DFT results

Crystal, System, Functional, Remark, Binding energy (positive if bound) relative to interstitial F 8.0 Å into the In0.5Ga0.5As (Fermi level at the VBM of In0.5Ga0.5As) [eV]
an As dangling bond (backed by two Ga and one In) with added F near the interface of Al2O3 on In0.5Ga0.5As(110), "1.0 Å into the In0.5Ga0.5As from interface 2, the lower (110) face of In0.5Ga0.5As against Al2O3", DFT (r2SCAN), "one site in one model; the site was built around H, so may be tight; a lower structure may be missing; the passivant doesn't stay bonded at the defect; the defect moves or rebonds away from this site; its depth differs with its charge; not checked against measurements", 0.15